hexagonal LaCu3Au2 (No. 191) by DFT (r2SCAN) → hyperbolic window width 0.00 eV, mean imaginary dielectric constant ε₂ due to interband transitions at wavelengths of 800 to 2500 nm 31
orthorhombic Mg2Ag4Zn (No. 65) by DFT (r2SCAN) → hyperbolic window width 0.00 eV, mean imaginary dielectric constant ε₂ due to interband transitions at wavelengths of 800 to 2500 nm 41
rhombohedral LaMgAg4In2 (No. 166) by DFT (r2SCAN) → hyperbolic window width 0.00 eV, mean imaginary dielectric constant ε₂ due to interband transitions at wavelengths of 800 to 2500 nm 40
tetragonal Ti2IrPd (No. 123) by DFT (r2SCAN) → hyperbolic window width 0.00 eV, mean imaginary dielectric constant ε₂ due to interband transitions at wavelengths of 800 to 2500 nm 36